{"formula": "MnNi₆Cu", "sg": "#123", "xc": "r²SCAN", "transverse speed of sound in a polycrystal [km/s]": 3.224, "elastic Debye temperature [K]": 482.7}